Computed values

We ran r²SCAN+rVV10 on TiMoSe4 (P-6m2, hexagonal) and found that its DOS within ~0.4 eV of E_F is 0.266 states/eV per atom. We ran vdW-DF on GeBiSbTe4 (R3m) and found that its calculated band gap is 0.27 eV. Measurements on GeBiSbTe4 (trigonal, R-3m) find a band gap of 0.2 eV. When the SnSiO4(010) surface (Cmmm, orthorhombic) (film 9.8 angstroms in thickness) is calculated with PBE+D3(BJ), the valence band maximum below the vacuum level is 6.86 eV. When In2GaAlSe6 (R3, rhombohedral) is calculated with GGA-PBE, the formation energy per atom is -0.53 eV/atom. When V_{S}^{0} (site 6 of 6) in CdZn5S6 (P3m1, trigonal) (36 atoms/cell) is calculated with LDA, the calculated largest E_g near the Fermi energy is 1.653 eV and the calculated energy of the lowest unoccupied state relative to the highest occupied state is 1.653 eV. When Sb2Te3 (R-3m) is calculated with PBE+D3(BJ), the unit cell dimension a is 4.279 Å, the lattice parameter c is 29.70 Å, the mass per unit volume is 6.624 g/cm3, the average nearest-neighbour interatomic distance is 3.037 Å and the mean layer spacing is 9.900 Å. In experiments on it, a = 4.262, c = 30.45 Å (tetradymite structure) and the density is 6.5 g/cm³ (rhombohedral). When V_{N}^{0} (site 2 of 2) in phenacite-type germanium nitride (28 atoms/cell) is calculated with GGA-PBEsol, the average outward displacement of the defect's nearest neighbors is -0.107 Å and the greatest distance moved by any host atom is 0.108 Å. We ran HSE on a 2D sheet of Si4H (outermost H replaced by Br) and found that its valence band maximum below the vacuum level is 5.61 eV. We ran GGA-PBE on the hafnium titanate(010) surface (P2_1/m, monoclinic) (film 7.3 angstroms in thickness) and found that its valence band maximum below the vacuum level is 7.37 eV. When IrPtSi2 (Pmn2_1, orthorhombic) is calculated with GGA-PBEsol, the unit cell dimension a is 3.543 Å, the cell parameter along the b axis is 5.427 Å, the lattice parameter c is 6.031 Å, the mass per unit volume is 12.70 g/cm3, the average nearest-neighbour interatomic distance is 2.404 Å and the minimum distance between any two atoms is 2.402 Å. When P_{S} in 1T-titanium disulfide (+1.5% biaxial strain in the (0001) plane, 1/18 doping) is calculated with vdW-DF2 (remark: doubtful: it includes the strain energy of another functional's geometry), the ΔE_sub is 2.36 eV. When Al3InN4 (Pm-3m) is calculated with GGA-PBE (remark: doubtful: it includes the strain energy of another functional's geometry), the mixing enthalpy with respect to Fm-3m AlN and Fm-3m InN is 261.0 meV/atom. When MoFePt2 (P4/mmm) is calculated with GGA-PBEsol, the unit cell dimension a is 2.707 Å, the lattice parameter c is 7.726 Å, the mass per unit volume is 15.90 g/cm3, the average nearest-neighbour interatomic distance is 2.685 Å and the minimum distance between any two atoms is 2.678 Å. We ran r²SCAN on Se_{Te}^{0} (site 1 of 2) in a sheet of Hf4SeS3Te4 (36-atom cell, μ_i = μ_i(pure element)) (remark: doubtful: it includes the strain energy of another functional's geometry) and found that its E_form is -0.98 eV. When Pt2Ga3 (P-3m1, trigonal) is calculated with GGA-PBEsol, the unit cell dimension a is 4.243 Å, the lattice parameter c is 5.219 Å, the mass per unit volume is 12.23 g/cm3, the average nearest-neighbour interatomic distance is 2.524 Å and the minimum distance between any two atoms is 2.507 Å. When it is measured, a = 4.23, c = 5.18 Å (Ni2Al3 type, X-ray diffraction). We ran HSE06@PBE on the zinc silicon nitride(11-20) surface (R3m, rhombohedral) (film 4.6 angstroms in thickness) and found that its valence band maximum below the vacuum level is 6.56 eV. We ran GGA-PBE on the WMo(010) surface (Cmmm, orthorhombic) (film 4.5 angstroms in thickness) and found that its work function is 4.50 eV. We ran PET-OMAD-S (machine-learned potential) on ilmenite-type lithium niobate (R-3, rhombohedral) and found that its VRH shear modulus G is 36.67 GPa, its VRH Young's modulus is 96.07 GPa, its elastic constant C11 is 207.7 GPa, its elastic constant C12 is 106.3 GPa, its elastic constant C13 is 22.20 GPa and its elastic constant C33 is 112.6 GPa. When LiNbO3 (R3c) is measured, the Young's modulus is 170 GPa. When LiNbO3 (trigonal, R3c) is measured, the shear modulus is 66.86 GPa (single crystal, 298 K, Hill average of single-crystal constants, adiabatic, ultrasonic pulse). When Si_{Ge}^{0} in Si2GeSn (P-4m2, tetragonal) (32-atom cell, μ_i = μ_i(pure element)) is calculated with GGA-PBE, the E_form is 0.01 eV. We ran GGA-PBE on MnCdV2O7 (C2) (remark: doubtful) and found that its cell parameter along the b axis is 8.822 Å. We ran GGA-PBEsol on a (110)-oriented film of YSc2N3 (≈9-Å-thick layer, film plane {100} in the underlying cubic frame, outermost Y exchanged for Ga) and found that its electron affinity χ is 4.07 eV. When the (001) surface of FeSi-type RuSi (P213) (11.7 Å film) is calculated with GGA-PBEsol, the specific surface energy is 2.41 J/m^2. We ran r²SCAN+D3(BJ) on a neutral C interstitial in Ge3C2S2 (P3) (28-atom cell, from the pure elements) (remark: doubtful: it includes the strain energy of another functional's geometry) and found that its E_form is 1.20 eV. When the CoNi2Si6(100) surface (Immm, orthorhombic) (film 3.8 angstroms in thickness) is calculated with LDA (remark: doubtful), the DOS within ~0.2 eV of E_F is 0.324 states/eV per atom.